{"compound": "wz-AlN:Be,Ge with 25% Be and 25% Ge as percentages of all cation sites", "system": "no applied stress, one SQS realization with cell contents Al24Be12Ge12N48", "method": "r²SCAN+rVV10", "mean wurtzite u value": 0.3783}